Task: estimate the vdW-DF result for the (0 1 0) surface of La6AgIn5 intermetallic [Cmmm] (8.2 Å thin film).
Answer: electronic density of states near the Fermi level (within about 0.2 eV) 1.292 states/eV per atom

Task: estimate the MGGAC result for the (10-10) surface of ZrNiGe (zirconium nickel germanide) [P6_3mc] (10.6 Å thin film).
Answer: electronic density of states near the Fermi level (within about 0.2 eV) 0.594 states/eV per atom